DFT results

Al4In3N8Sc (space group P3m1, trigonal), Cd on the Al site (site 2 of 4), x_Cd = 8.33% by DFT-r2SCAN (remark: doubtful) → net spin moment of the cell 0.497 μB, largest spin moment on one atom 0.070 μB
AlRuZr (space group P31m, trigonal), neutral Zr antisite on the Al site, 27-atom simulation cell, with respect to the elemental phases by DFT-HSE06 (remark: doubtful: it includes the strain energy of another functional's geometry) → defect formation energy 1.0 eV
Zr6FeGa2 (space group P-62m) by DFT-PBEsol → energy of formation -0.4 eV/atom
BiCa2O6Sc (space group P2_1/c, monoclinic), (010) facet, 11.5 Å thin film by MS1 (remark: doubtful: it includes the strain energy of another functional's geometry) → surface energy 1.2 J/m2